Simulation summary

With r2SCAN+SOC, we obtain for electrons in Zn2SeS (P-4m2) a peak relaxation-time-normalized power factor at 300 K of 1.6 ×10¹⁰ W/(m K² s), a peak relaxation-time-normalized power factor at 600 K of 4.4 ×10¹⁰ W/(m K² s) and a peak relaxation-time-normalized power factor at 900 K of 7.9 ×10¹⁰ W/(m K² s).

Calculations on p-type transport in MgAsS<sub>3</sub> (C2/m) with r2SCAN+SOC yield a peak relaxation-time-normalized power factor at 300 K of 26 ×10¹⁰ W/(m K² s), a peak relaxation-time-normalized power factor at 600 K of 37 ×10¹⁰ W/(m K² s) and a peak relaxation-time-normalized power factor at 900 K of 40 ×10¹⁰ W/(m K² s).

Calculations on electrons in Mg3MoN4 (C2/m) with HSE06+SOC yield a peak relaxation-time-normalized power factor at 300 K of 7.2 ×10¹⁰ W/(m K² s), a peak relaxation-time-normalized power factor at 600 K of 20 ×10¹⁰ W/(m K² s) and a peak relaxation-time-normalized power factor at 900 K of 28 ×10¹⁰ W/(m K² s).

With HSE06+SOC, we obtain for p-type transport in monoclinic Rb<sub>2</sub>KYF<sub>6</sub> (remark: The holes are so heavy that they may hop rather than move in bands, which the calculation assumes) a peak relaxation-time-normalized power factor at 300 K of 3.0 ×10¹⁰ W/(m K² s), a peak relaxation-time-normalized power factor at 600 K of 3.3 ×10¹⁰ W/(m K² s) and a peak relaxation-time-normalized power factor at 900 K of 3.4 ×10¹⁰ W/(m K² s).

With HSE06+SOC, we obtain for p-type transport in CaC<sub>2</sub> (I4/mmm) a peak relaxation-time-normalized power factor at 300 K of 8.4 ×10¹⁰ W/(m K² s), a peak relaxation-time-normalized power factor at 600 K of 22 ×10¹⁰ W/(m K² s) and a peak relaxation-time-normalized power factor at 900 K of 38 ×10¹⁰ W/(m K² s).

With r2SCAN+SOC, we obtain for electrons in Bi(BF4)3 (P63/m) (remark: The electrons are so heavy that they may hop rather than move in bands, which the calculation assumes) a peak relaxation-time-normalized power factor at 300 K of 8.6 ×10¹⁰ W/(m K² s), a peak relaxation-time-normalized power factor at 600 K of 7.1 ×10¹⁰ W/(m K² s) and a peak relaxation-time-normalized power factor at 900 K of 5.4 ×10¹⁰ W/(m K² s).

Calculations on p-type transport in Ga<sub>7</sub>Te<sub>10</sub> (R32) with r2SCAN+SOC (remark: The undoped crystal's own electrons and holes change the coefficient by 10 μV/K or more up to 10¹⁹ per cm³ at 900 K, and the second set's often at heavier doping and lower temperature too. Those values hang on the gap, and on giving electrons and holes the same relaxation time. r2SCAN usually makes a gap too narrow. In the DFT code and without spin-orbit coupling, HSE06 gives these bands a gap of 1.58 eV) yield a peak relaxation-time-normalized power factor at 300 K of 4.9 ×10¹⁰ W/(m K² s), a peak relaxation-time-normalized power factor at 600 K of 5.9 ×10¹⁰ W/(m K² s) and a peak relaxation-time-normalized power factor at 900 K of 6.3 ×10¹⁰ W/(m K² s).

With r2SCAN+SOC, we obtain for p-type transport in BeCdGe<sub>2</sub>As<sub>4</sub> (I-4) (remark: The undoped crystal's own electrons and holes change the coefficient by 10 μV/K or more up to 10¹⁸ per cm³ at 600 K and up to 10¹⁹ at 900 K, and the second set's often at heavier doping and lower temperature too. Those values hang on the gap, and on giving electrons and holes the same relaxation time. r2SCAN usually makes a gap too narrow. HSE06 gives these bands a gap of 0.91 eV) a peak relaxation-time-normalized power factor at 300 K of 9.0 ×10¹⁰ W/(m K² s), a peak relaxation-time-normalized power factor at 600 K of 33 ×10¹⁰ W/(m K² s) and a peak relaxation-time-normalized power factor at 900 K of 63 ×10¹⁰ W/(m K² s).

Calculations on conduction electrons in PdSnS<sub>3</sub> (C2/m) with r2SCAN+SOC yield a peak relaxation-time-normalized power factor at 300 K of 6.7 ×10¹⁰ W/(m K² s), a peak relaxation-time-normalized power factor at 600 K of 22 ×10¹⁰ W/(m K² s) and a peak relaxation-time-normalized power factor at 900 K of 39 ×10¹⁰ W/(m K² s).

With HSE06+SOC, we obtain for p-type transport in Na<sub>5</sub>Hf<sub>2</sub>F<sub>13</sub> (C2/m) (remark: The holes are so heavy that they may hop rather than move in bands, which the calculation assumes) a peak relaxation-time-normalized power factor at 300 K of 16 ×10¹⁰ W/(m K² s), a peak relaxation-time-normalized power factor at 600 K of 18 ×10¹⁰ W/(m K² s) and a peak relaxation-time-normalized power factor at 900 K of 18 ×10¹⁰ W/(m K² s).

With r2SCAN+SOC, we obtain for p-type transport in Ag<sub>2</sub>HgSiTe<sub>4</sub> (I-42m) (remark: The undoped crystal's own electrons and holes change the coefficient by 10 μV/K or more up to 10¹⁸ per cm³ at 300 K, up to 10¹⁹ at 600 K and up to 10²⁰ at 900 K, and the second set's often at heavier doping and lower temperature too. Those values, of which some even have their sign reversed, hang on the gap, and on giving electrons and holes the same relaxation time. r2SCAN usually makes a gap too narrow. HSE06 gives these bands a gap of 0.48 eV) a peak relaxation-time-normalized power factor at 300 K of 9.0 ×10¹⁰ W/(m K² s), a peak relaxation-time-normalized power factor at 600 K of 27 ×10¹⁰ W/(m K² s) and a peak relaxation-time-normalized power factor at 900 K of 43 ×10¹⁰ W/(m K² s).

With HSE06+SOC, we obtain for p-type transport in SnTa<sub>2</sub>O<sub>6</sub> (C2/m) a peak relaxation-time-normalized power factor at 300 K of 14 ×10¹⁰ W/(m K² s), a peak relaxation-time-normalized power factor at 600 K of 31 ×10¹⁰ W/(m K² s) and a peak relaxation-time-normalized power factor at 900 K of 42 ×10¹⁰ W/(m K² s).

With r2SCAN+SOC, we obtain for mobile electrons in CsTaP2O8 (C2/m) a peak relaxation-time-normalized power factor at 300 K of 6.2 ×10¹⁰ W/(m K² s), a peak relaxation-time-normalized power factor at 600 K of 15 ×10¹⁰ W/(m K² s) and a peak relaxation-time-normalized power factor at 900 K of 21 ×10¹⁰ W/(m K² s).

Calculations on p-type transport in BaPt<sub>4</sub>As<sub>6</sub> (C2/c) with r2SCAN+SOC (remark: The undoped crystal's own electrons and holes change the coefficient by 10 μV/K or more up to 10¹⁸ per cm³ at 600 K and up to 10¹⁹ at 900 K, and the second set's often at heavier doping and lower temperature too. Those values, of which some even have their sign reversed, hang on the gap, and on giving electrons and holes the same relaxation time. r2SCAN usually makes a gap too narrow. HSE06 gives these bands a gap of 0.64 eV) yield a peak relaxation-time-normalized power factor at 300 K of 14 ×10¹⁰ W/(m K² s), a peak relaxation-time-normalized power factor at 600 K of 31 ×10¹⁰ W/(m K² s) and a peak relaxation-time-normalized power factor at 900 K of 42 ×10¹⁰ W/(m K² s).

Calculations on electrons in SrAg2SnSe2S2 (C2) with HSE06+SOC yield a peak relaxation-time-normalized power factor at 300 K of 2.3 ×10¹⁰ W/(m K² s), a peak relaxation-time-normalized power factor at 600 K of 6.0 ×10¹⁰ W/(m K² s) and a peak relaxation-time-normalized power factor at 900 K of 12 ×10¹⁰ W/(m K² s).

Calculations on p-type transport in WGe<sub>2</sub> (I4/mmm) with r2SCAN+SOC (remark: The undoped crystal's own electrons and holes change the coefficient by 10 μV/K or more up to 10²¹ per cm³ at 300 K, up to 10²¹ at 600 K and up to 10²¹ at 900 K, and the second set's often at heavier doping and lower temperature too. Those values, of which some even have their sign reversed, hang on the overlap, and on giving electrons and holes the same relaxation time. HSE06 gives these bands no gap) yield a peak relaxation-time-normalized power factor at 300 K of 1.7 ×10¹⁰ W/(m K² s), a peak relaxation-time-normalized power factor at 600 K of 1.2 ×10¹⁰ W/(m K² s) and a peak relaxation-time-normalized power factor at 900 K of 0.14 ×10¹⁰ W/(m K² s).